formula & symmetry & system & experiment & method & result \\
\hline
V2CN & P4/mmm & - & - & vdW-DF-C09 & electronic DOS in a window of about ±0.2 eV centered on the Fermi energy 0.640 states/eV per atom; mean Fermi speed 4.633 10⁵ m/s \\
orthorhombic Co-Pd compound CoPd & No. 65 & +2% [001] uniaxial strain & unstrained CoPd (phase not stated): ordered moment = 2 μB (for Co, neutron diffraction) & PBE & electronic DOS in a window of about ±0.2 eV centered on the Fermi energy 0.969 states/eV per atom; spin polarization near the Fermi level -75.49 %; maximum spin magnetic moment on a single atom 1.985 μB \\
trigonal Ga₃AlP₂Sb₂ & No. 156 & - & - & PW91 & electronic DOS in a window of about ±0.2 eV centered on the Fermi energy 0.051 states/eV per atom \\
hexagonal PdCo₂RuGe₂ (palladium cobalt ruthenium germanide) & No. 187 & under an applied pressure of 20 GPa & - & PBEsol & electronic DOS in a window of about ±0.2 eV centered on the Fermi energy 0.813 states/eV per atom; maximum spin magnetic moment on a single atom 0.000 μB \\